Calculated properties

| Crystal | Case | Theory | Remark | Result |
|---|---|---|---|---|
| F/Si(110) at a coverage of one F on every top-layer Si atom | etch step (*Si)SiF3 + HF(g) → *SiH + SiF4(g) (HF breaking the last Si-Si back bond; once the site has reacted with 2 F2), cell area 1.25 nm² | HSE06-D3(BJ)//r2SCAN+rVV10 with a CCSD(T) cluster correction | not checked against measurements; may include the relief of strain in an etched pit | ΔE (separated reactants → separated products) -2.70 eV; ΔE_rxn from isolated reactants to adsorbed products (before desorption) -2.88 eV; desorption energy of the gas-phase product 0.18 eV |
| non-crystalline In-Ga oxide of metal composition In:Ga = 1:2 | H atom (neighbours Ga at 1.53 Å (which has 4 O), In at 2.26 Å (3 O); nearest O at 2.44 and 2.54 Å) at an O vacancy holding one H (charge -1; as H on metal; the missing O was bonded to 1 In and 3 Ga; nearest metals In at 2.0 Å, Ga at 2.1 Å, Ga at 2.2 Å, Ga at 2.4 Å and Ga at 3.2 Å) | HSE06 on r2SCAN geometries | such values missed their lab check, which had only other elements; a learned potential made the glass; metals trap two of the electrons, and in HSE06 such forms are almost never as stable as charge +1 | ²H quadrupole coupling constant C_Q 0.085 MHz; EFG tensor asymmetry 0.06 |
| gas-phase reaction RhCp(CO)(NMe3) → RhCp(CO) + NMe3 | - | CCSD(T)//PBE0-D3(BJ) | not checked against measurements; a ground state's spin is unsure | bond-breaking enthalpy at 298 K 157.7 kJ/mol |
| amorphous InGaZnO4 with a surface OH density of 6.9 nm⁻² | band of the bend of OH bonded to two Zn (the highest in wavenumber of 3 such; one mode per cell), 1.2 nm² surface cell | DFT-PBEsol | not checked against measurements; one small patch, and a learned potential made the glass | infrared intensity I⊥ (per cell, field perpendicular to the surface plane) 1.4 km/mol |
| OAc⁻ formation from Al(OAc)3 by gas-phase DEA with loss of neutral Al(OAc)2 | - | B2GP-PLYP-D3(BJ)//ωB97X-D3(BJ) | not checked against measurements | thermochemical threshold at 0 K 2.81 eV |
| decomposition step of surface-bound cyclic CCCH2CH2CCHCH2CH to cyclic CCCH2CH2CCCH2CH plus adsorbed H on Ru(0001) | - | r2SCAN+rVV10//rev-vdW-DF2 | not checked against measurements | reaction energy E_rxn, non-interacting separate adsorbates -0.47 eV |
| gas-phase reaction HfBr2 → HfBr + Br | - | r2SCAN-D4//PBE0-D3(BJ) | not checked against measurements; spin-orbit coupling is treated only roughly; the program warned about an electronic state | bond-breaking enthalpy at 298 K 466.7 kJ/mol |
| wurtzite Al0.67Sc0.33N with Y on 16.7% of the cation sites | (0001) film at -1% biaxial strain, one quasi-random Al24Sc16Y8N48 cell | DFT (LDA) | the same calculation in r2SCAN+rVV10 missed its lab check | kt2 (electromechanical coupling) 28.2 % |
| gaseous MoF4(NH2)⁻ | triplet, anion of: amidotetrafluoromolybdenum | ωB97X-D3(BJ) | - | shortest centre–ligand Mo–F bond distance 1.897 Å; max. central atom-ligand distance d(Mo-F) 1.994 Å; distance between the molybdenum and nitrogen atoms 1.912 Å; smallest ∠(F–Mo–F) 91 degrees; max. bond angle F-Mo-F 177 degrees; smallest F–Mo–N valence angle 89 degrees |
| gas-phase reaction SiH(NMe2)3 + H2O → Si(NMe2)3(OH) + H2 | - | PBE0-D3(BJ) | not checked against measurements; the barrier from the reactants' complex may be much higher | HTS − ΣH(separated reactants) at 298 K, one step 134.9 kJ/mol; ΔS‡ (298 K, 1 bar), one step, relative to separated reactants -165 J/(mol K) |
| Rh(111) under a methylated silica monolayer that faces it with 4 hydroxyl groups per Si8O12 cell | mimicking a low-k dielectric surface | RPA | not checked against measurements; an idealized interface; sensitive to the k-points | work of adhesion, Wad 0.194 J/m² |
| the reaction C2H2* → CHC* + H* on Mo/N-terminated β-Mo2N(001) | - | optB88-vdW//rev-vdW-DF2 | the same calculation in rev-vdW-DF2 missed its lab check | transition-state energy relative to the adsorbed reactant 0.40 eV; Ea,app (from the gas-phase reactant) -2.26 eV |